Computed values

When a neutral Cu-on-Cr antisite in CuCr2O4 in Fd-3m (28-atom cell) is calculated with r2SCAN (remark: doubtful), the average nearest-neighbor outward relaxation at the defect site is 0.077 Å and the maximum host-atom displacement is 0.104 Å.
When the point defect V$_\text{Se}^{0}$ (site 1 of 3) in lanthanum copper selenide La$_6$CuSe$_5$ in C2/m, #12 (supercell of 36 atoms) is calculated with r2SCAN, the average nearest-neighbor outward relaxation at the defect site is -0.006 Å and the maximum host-atom displacement is 0.040 Å.
We ran PBEsol on a neutral Al vacancy (next to 6 Al and 6 Ga) in Ga2Al3 in R-3m (65-atom cell) and found that its average nearest-neighbor outward relaxation at the defect site is -0.068 Å and its maximum host-atom displacement is 0.110 Å.
We ran HSE06 on the point defect V$_\text{O}^{0}$ in chromium titanium oxide Cr$_2$TiO$_4$ in C2/c, #15 (supercell of 28 atoms) and found that its average nearest-neighbor outward relaxation at the defect site is -0.089 Å and its maximum host-atom displacement is 0.126 Å.
We ran r2SCAN on the point defect Sb$_\text{As}^{0}$ (site 2 of 2) in As$_3$In$_6$P$_2$Sb in P$\bar{4}$m2, #115 (supercell of 24 atoms) and found that its average nearest-neighbor outward relaxation at the defect site is 0.121 Å and its maximum host-atom displacement is 0.124 Å.
We ran r2SCAN on the point defect V$_\text{Ga}^{0}$ (site 2 of 2) in ordered Ga$_{0.375}$Al$_{0.625}$As in Pmm2, #25 (supercell of 64 atoms) and found that its average nearest-neighbor outward relaxation at the defect site is -0.146 Å and its maximum host-atom displacement is 0.156 Å.
When the point defect V$_\text{Cs}^{0}$ in ordered Cs$_{0.5}$Rb$_{0.5}$S in Imm2, #44 (supercell of 32 atoms) is calculated with r2SCAN, the average nearest-neighbor outward relaxation at the defect site is 0.119 Å and the maximum host-atom displacement is 0.273 Å.
When the point defect Vac$_\text{Pt}^{0}$ (site 4 of 5) in V-Pt-Ni compound VPt$_{14}$Ni in P4/mmm, #123 (supercell of 32 atoms) is calculated with r2SCAN, the average nearest-neighbor outward relaxation at the defect site is -0.085 Å and the maximum host-atom displacement is 0.100 Å.
When a neutral Te vacancy (site 3 of 7) in Mg2CdHg4Te7 in R3m (42-atom cell) is calculated with r2SCAN, the average nearest-neighbor outward relaxation at the defect site is -0.190 Å and the maximum host-atom displacement is 2.697 Å.
We ran HSE06 on a neutral Se vacancy (site 3 of 4) in Cd5ZnSe4Te2 in Cm (36-atom cell) and found that its average nearest-neighbor outward relaxation at the defect site is -0.276 Å and its maximum host-atom displacement is 0.736 Å.
When the point defect V$_\text{Mg}^{0}$ in Ca-Mg-Ag compound CaMg$_4$Ag$_2$ in P4$_2$/mnm, #136 (supercell of 28 atoms) is calculated with r2SCAN, the average nearest-neighbor outward relaxation at the defect site is -0.041 Å and the maximum host-atom displacement is 0.196 Å.
When the point defect V$_\text{Fr}^{0}$ in francium gallium phosphide FrGaP in Immm, #71 (supercell of 30 atoms) is calculated with r2SCAN, the average nearest-neighbor outward relaxation at the defect site is -0.021 Å and the maximum host-atom displacement is 0.429 Å.
When the point defect V$_\text{Cd}^{0}$ (site 1 of 4) in Cd$_4$S$_4$SeSn in R3m, #160 (supercell of 30 atoms) is calculated with r2SCAN, the average nearest-neighbor outward relaxation at the defect site is 0.119 Å and the maximum host-atom displacement is 0.158 Å.
We ran r2SCAN on the point defect V$_\text{Ge}^{0}$ (site 6 of 6) in ordered Sn$_{0.125}$Ge$_{0.75}$Si$_{0.125}$ in R3m, #160 (supercell of 32 atoms) and found that its average nearest-neighbor outward relaxation at the defect site is -0.098 Å and its maximum host-atom displacement is 0.522 Å.
We ran r2SCAN on a neutral Pt vacancy (next to 2 Ge and 10 Pt) in Pt5Ge in C2/m (36-atom cell) and found that its average nearest-neighbor outward relaxation at the defect site is -0.057 Å and its maximum host-atom displacement is 0.131 Å.
When the point defect V$_\text{O}^{0}$ (next to 1 Co and 1 Ge) in melilite-type CoGe$_2$O$_7$Sr$_2$ (supercell of 48 atoms) is calculated with HSE06, the average nearest-neighbor outward relaxation at the defect site is -0.229 Å and the maximum host-atom displacement is 0.357 Å.